First-principles data

We ran DFT (r2SCAN) on Fe2Ir4GaAl (P4/mmm) and found that its calculated bandgap energy is 0.00 eV.
When LaAuPb (P6_3/mmc, hexagonal) is calculated with DFT (r2SCAN), the average net Bader charge per La atom is 1.60 e, the average net Bader charge per Au atom is -1.02 e and the average net Bader charge per Pb atom is -0.58 e.
When CaPdAl3 (Pnma, orthorhombic) is calculated with DFT (r2SCAN), the ε″ (interband, 0.5 eV) is 64, the ε″ (interband, 0.75 eV) is 70, the ε″ (interband, 1 eV) is 38, the ε″ (interband, 1.25 eV) is 26, the ε″ (interband, 1.5 eV) is 22 and the ε″ (interband, 2 eV) is 20.
We ran r²SCAN+U on Na2Mn2Cl3F3 (R32, rhombohedral) and found that its EFG tensor eigenvalue Vzz for F is -3.07 ×10²¹ V/m² and its (Vxx − Vyy)/Vzz at the F site is 0.61.